DFT results

RPBE ΔSCF on r2SCAN+rVV10 geometries run on bare Rh(111), S atom (bonded to H and C, and to 2 Rh of the surface) of intact adsorbed BuSH, coverage 1.01 per nm² (remark: its lab check passed, but had no case like this; at best metastable, as a reacted form is lower) finished: S 2p3/2 BE (vs. EF, one-point calibration to experiment) = 163.96 eV
ωB97M-V with measured sublimation enthalpies and rev-vdW-DF2's formation energy of the solid run on the reaction Mo((CH3)3CN)2(N(CH3)2)2(g) + 6 SiH2Cl2(g) → MoSi2(s) + 2 CH3C(CH2)CH3(g) + 4 SiHCl3(g) + 2 CH3NCH2(g) + 6 H2(g) + N2(g) (remark: this method missed its lab check) finished: ΔrH(298 K) = -0.22 eV
r2SCAN-D4//ωB97X-D3(BJ) run on dissociative electron attachment to gas-phase SeHF yielding H⁻ and SeF (remark: not checked against measurements) finished: thermochemical threshold at 0 K = 2.35 eV
PBE0-D3(BJ)//ωB97X-D3(BJ) run on gaseous SiHCl2Br, name: bromodichlorosilane finished: vertical ionization potential = 10.92 eV, adiabatic ionization potential = 10.60 eV
scalar-relativistic LDA run on nickel–lutetium neutral-atom pair in isolation, lowest state found, E(AB) − E(A) − E(B) (remark: not checked against measurements) finished: pair potential V(r) at r = 0.7 Å = 682.1 eV, pair potential V(r) at r = 0.8 Å = 375.4 eV, pair potential V(r) at r = 0.9 Å = 213.5 eV, pair potential V(r) at r = 1 Å = 124.4 eV, pair potential V(r) at r = 1.1 Å = 72.77 eV, pair potential V(r) at r = 1.2 Å = 41.74 eV
PBEsol on HSE06 geometries run on diamond cubic Si, Ti interstitial (Ti(i)), charge +2, spin 1, about C3v symmetry, nucleus: Si with 4 Si at 2.35 to 2.42 Å and 1 Ti at 2.81 Å, 2.81 Å from the atom with the most spin, mean of 3 alike finished: Voronoi spin population of the atom = 0.088 electrons
PBEsol run on wurtzite GaN with B on 8.33% of the cation sites, (0001) film at -2% biaxial strain, one quasi-random Ga44B4N48 cell (remark: not checked against measurements) finished: basal-plane static dielectric constant at fixed strain = 9.66, ε∥(0) for E ∥ c at fixed strain = 11.30
r2SCAN on HSE06 geometries run on α-quartz O2Si in No. 154, O-O pair (O(i)–O(i)), charge -1, spin 1/2, about C1 symmetry, nucleus: Si with 4 O at 1.59 to 1.63 Å, 3.21 Å from the atom with the most spin (remark: the isotropic part lacks core polarization) finished: isotropic hyperfine constant a(²⁹Si) = -0.04 MHz, ²⁹Si anisotropic hyperfine parameter b (with A∥ = a + 2b) = -0.53 MHz
harmonic transition-state theory on rev-vdW-DF2 run on SiH2(CH3)2(ads) → SiH2CH3(ads) + CH3(ads) on Ru(0001) (remark: this method missed its lab check on barriers; a bond is so stretched that an adsorbate may be little more than its pieces; it probably has a faster way to split; only an estimate, as no saddle converged; a reactant or product has no intact minimum) finished: log10 of the reverse rate constant in s⁻¹ at 300 °C, per site at unit coverages = 4.1
rev-vdW-DF2 run on clean W(110), ordered monolayer of the thiol C11H24S (R-SH → RS* + ½ H2, R = undecyl), packing density 3.54 molecules/nm², 1 per supercell (remark: this kind of calculation missed its lab check; such changes were mostly too negative) finished: work function shift ΔΦ on coating = -1.76 eV
ωB97X-D3(BJ) run on gaseous HfCpCl, name: chloro(cyclopentadienyl)hafnium (remark: a ground state's spin is unsure) finished: q_Hirshfeld(Hf) = 0.38 e, charge on the Cp moiety from Hirshfeld population analysis = -0.12 e, q_Hirshfeld(Cl) = -0.26 e
transition-state theory on r2SCAN+rVV10 run on β-Si3N4(0001) functionalized with Si-H (6.0 nm⁻²) and NH (6.0 nm⁻²), Mo(CO)6 adsorbed, 1.50 nm² supercell, gas pressure 10 Pa (remark: not checked against measurements) finished: log10(θ) at adsorption-desorption equilibrium for the intact molecule, 250 °C, reactions ignored = -9.0
LDA run on wurtzite GaN with Si on 18.8% of the cation sites and compensating vacancies on 6.25% of the cation sites, stress-free, one quasi-random Ga36Si9N48 cell (remark: not checked against measurements) finished: a-axis lattice constant = 3.107 Å, c-axis lattice parameter = 5.072 Å
HSE06 run on zinc-blende GaP in F-43m, interstitial Ni (remark: a lower state may be missing; this method missed its lab check on levels) finished: emission bandwidth at 300 K for electron capture by a center of charge +1 = 0.25 eV
HSE06 on r2SCAN geometries run on amorphous In-Zn oxide (In:Zn = 1:3), 18 In atoms, defect-free, quenched sample 1 (remark: such values missed their lab check, which had only other elements; a learned potential made the glass) finished: avg. ¹¹⁵In QCC magnitude (C_Q, all sites) = 210 MHz, mean absolute ¹¹⁵In quadrupolar coupling constant C_Q over the 8 sites coordinated by 5 O atoms = 226 MHz, mean absolute ¹¹⁵In quadrupolar coupling constant C_Q over the 9 sites coordinated by 6 O atoms = 203 MHz
transition-state theory on optB88-vdW//r2SCAN+rVV10 run on clean Mo(110), reaction C5H13O2Si* → C3H7* + C2H6O2Si* at a full inhibitor layer of trimethoxy(propyl)silane (bound by Si(nPr)(OMe)3 → SiC5H13O2* + CH2O* + ½ H2; 2.0 per nm²), in-plane cell area 1.54 nm² (remark: r2SCAN+rVV10 missed its lab check on layers' densities and losses; a higher saddle may lie on the way; other bonds change too; the products may lie far above their lowest places) finished: lg(k_rev/s⁻¹), T = 250 °C = 8.5
r²SCAN run on wurtzite GaN in No. 186, antisite N on the Ga sublattice (N(Ga)), net spin moment: 0 μB for charge 0, 1 μB for charge -1, metastable defect configuration for charge 0 (remark: such values missed their lab check) finished: Franck–Condon relaxation energy in charge state 0 after a vertical transition from charge state -1 = 0.71 eV, Huang–Rhys S of the final charge state 0 after a vertical transition at the geometry of charge state -1 = 19, effective mode energy in charge state 0, one-dimensional 0/-1 configuration coordinate = 32 meV, Franck–Condon relaxation energy in charge state -1 after a vertical transition from charge state 0 = 0.52 eV, Huang–Rhys S of the final charge state -1 after a vertical transition at the geometry of charge state 0 = 18, effective mode energy in charge state -1, one-dimensional 0/-1 configuration coordinate = 23 meV
PBEsol ΔSCF on r2SCAN+rVV10 geometries run on clean Ge(100)-p(2×2) with buckled dimers, Cl atom (bonded to Ge of the surface) of reacted ClF3 (split into Cl (on Ge) and 3 × F (on Ge)), adsorbed at a surface density of 0.78 × 10¹⁴ per cm² (remark: not checked against measurements; other products may be lower) finished: Cl 2p3/2 BE shift from Cl with 3 bonded F neighbors in ClF3 vapor = -9.53 eV
harmonic transition-state theory on rev-vdW-DF2 run on the reaction HCO* → CH* + O* on Si-terminated NbSi2(10-12) (remark: this method missed its lab check on barriers) finished: log10(kf/s⁻¹) at 200 °C = 9.8, log10(kf/s⁻¹) at 300 °C = 10.4, log10(kf/s⁻¹) at 400 °C = 10.8
r²SCAN run on 4H-CSi in No. 186, O-H pair (O(C)–H(i)), 4H polytype, charge +1, C1 symmetry, local vibrational mode: the 3rd highest of 4, a bend or wag of H across its bonds to Si and Si (remark: the structure may be metastable in r2SCAN; may lie within the host's longitudinal optical band) finished: harmonic wavenumber = 1011 cm⁻¹
r2SCAN with half a core hole run on amorphous multicomponent oxide with In, Ga and Zn cations in a mole ratio of 3:1:1, O atom (neighbours Ga at 1.88 Å (which has 4 O), Zn at 2.17 Å (4 O), In at 2.20 Å (6 O), In at 2.23 Å (5 O); 2.69 Å from the defect) at an O vacancy (charge +2; the missing O was bonded to 3 In and 1 Ga; nearest metals Ga at 2.1 Å, In at 2.5 Å, In at 2.5 Å, In at 2.7 Å and In at 3.3 Å), 1 eV line broadening, absolute energy scale set by the measured peak of ZnO (remark: such values missed their lab check; a learned potential made the glass) finished: leading-edge position of the O K-edge XAS at σ_abs = 0.25 Mb = 531.51 eV, center of gravity of the O K-edge absorption from 528 to 548 eV = 538.62 eV, photon energy of the 1st of 3 absorption maxima at the oxygen K edge = 534.5 eV, energy position of oxygen K-edge XANES peak 2 of 3 = 538.8 eV, O K-edge XANES peak position (peak 3 of 3) = 543.8 eV
HSE06+rVV10 on r2SCAN+rVV10 geometries run on single Co adatom on free-standing monolayer h-BN with a six-atom ring vacancy, adsorption configuration, supercell of 66 atoms excluding the adatom finished: E_HOMO − E_vac (atom side) = -5.56 eV, lowest unoccupied level relative to vacuum on the atom side = -3.64 eV
a collision-limit estimate on ωB97M-V//PBE0-D3(BJ) run on the gas-phase reaction GeH2(OH2) → GeH2 + H2O (remark: not checked against measurements) finished: common logarithm of an upper bound on the high-pressure-limit rate constant in s⁻¹ at 200 °C = 10.4, common logarithm of an upper bound on the high-pressure-limit rate constant in s⁻¹ at 300 °C = 11.3, common logarithm of an upper bound on the high-pressure-limit rate constant in s⁻¹ at 400 °C = 12.0
r2SCAN+rVV10 run on Zn/Ti co-substituted wurtzite GaN with cation-site fractions of 16.7% Zn and 16.7% Ti, (0001)-oriented film at -2% biaxial strain, single Ga32Zn8Ti8N48 special quasirandom structure (remark: not checked against measurements) finished: a-axis lattice constant = 3.145 Å, c-axis lattice parameter = 5.255 Å